[SevenNet-0 (machine-learned potential)] BaLa5Se8 [I-4] (remark: without LO-TO splitting): top optical phonon = 154 cm-1
[PET-OMat-S (machine-learned potential)] Zr5In2Ge [I4/mmm] (remark: without LO-TO splitting): top optical phonon = 210 cm-1
[PET-OMAD-S (machine-learned potential)] Mg4La2PtZn [Amm2] (remark: without LO-TO splitting): top optical phonon = 254 cm-1
[EAM (force field)] Fe2PtNi9 [Cmmm] (remark: without LO-TO splitting): top optical phonon = 312 cm-1
[PET-OMat-S (machine-learned potential)] CsAsH4 [C2] (remark: doubtful: it relaxed to a cell whose proportions differ from the given one's by over 8%; without LO-TO splitting): top optical phonon = 2074 cm-1
[SevenNet-0 (machine-learned potential)] ZrPdCuTl [F-43m] (remark: without LO-TO splitting): top optical phonon = 136 cm-1
[PBEsol] Al4N3P [Amm2] (remark: without LO-TO splitting): top optical phonon = 662 cm-1
[SevenNet-l3i5 (machine-learned potential)] PAuF6 [Fm-3m] (remark: without LO-TO splitting): top optical phonon = 747 cm-1
[HSE06] TaTiSi [P4/nmm] (remark: without LO-TO splitting): top optical phonon = 398 cm-1
[HSE06] NbAl8 [I4/mmm] (remark: without LO-TO splitting): top optical phonon = 306 cm-1
[PET-OMat-S (machine-learned potential)] CaPtSn [P213] (remark: without LO-TO splitting): top optical phonon = 183 cm-1
[SevenNet-l3i5 (machine-learned potential)] Ba2SrCl6 [P-62m] (remark: without LO-TO splitting): top optical phonon = 211 cm-1
[r²SCAN] Li2NbVSe4 [P-6m2] (remark: without LO-TO splitting): top optical phonon = 400 cm-1
[PBEsol] Ta5Mo2 [C2/m] (remark: without LO-TO splitting): top optical phonon = 224 cm-1
[rVV10] C6H16Cu2N2O12 [P-1], at 1 GPa (remark: without LO-TO splitting): top optical phonon = 3390 cm-1
[SevenNet-0 (machine-learned potential)] MgHg2SeTe2 [Immm] (remark: without LO-TO splitting): top optical phonon = 175 cm-1
[MACE-MPA-0 (machine-learned potential)] ScFe5 [P6/mmm] (remark: without LO-TO splitting): top optical phonon = 264 cm-1
[PET-OMat-S (machine-learned potential)] Si6S5 [C2/m] (remark: without LO-TO splitting): top optical phonon = 481 cm-1
[PET-OMat-S (machine-learned potential)] SnNi4S4 [I-42m] (remark: without LO-TO splitting): top optical phonon = 367 cm-1
[PET-MAD-S 1.6+D3(BJ) (machine-learned potential)] C18H10Cl2O2S2 [P-1], uniaxial strain ∥ [100]: -3.6% (remark: without LO-TO splitting): top optical phonon = 3201 cm-1
[SevenNet-l3i5 (machine-learned potential)] Zn3BN3 [P4/mmm] (remark: without LO-TO splitting): top optical phonon = 1612 cm-1
[r²SCAN] TlMnF6 [R-3] (remark: without LO-TO splitting): top optical phonon = 536 cm-1
[SevenNet-l3i5 (machine-learned potential)] Al2Sn2O7 [C2/c] (remark: without LO-TO splitting): top optical phonon = 809 cm-1
[PET-MAD-S 1.6 (machine-learned potential)] GaB3N2P2 [Pm] (remark: without LO-TO splitting): top optical phonon = 1290 cm-1
[PBEsol] Ge7Si [P-4m2] (remark: without LO-TO splitting): top optical phonon = 392 cm-1
[PBEsol] CaPdBN [P4/nmm] (remark: without LO-TO splitting): top optical phonon = 1343 cm-1
[PET-MAD-S 1.6 (machine-learned potential)] Ta4Mo3 [P6/mmm] (remark: without LO-TO splitting): top optical phonon = 336 cm-1
[PET-OMat-S (machine-learned potential)] Ni2Si [Fm-3m], in the unit cell of Pd2Si (remark: without LO-TO splitting): top optical phonon = 248 cm-1
[LDA] GeH3Cl [Cmc21] (remark: without LO-TO splitting): top optical phonon = 2159 cm-1
[SevenNet-0 (machine-learned potential)] TaNiGe [Imm2] (remark: without LO-TO splitting): top optical phonon = 281 cm-1
[MACE-MPA-0 (machine-learned potential)] Nb2Ta5 [I4/mmm] (remark: without LO-TO splitting): top optical phonon = 195 cm-1
[rVV10] HfVSeTe3 [Pm] (remark: without LO-TO splitting): top optical phonon = 222 cm-1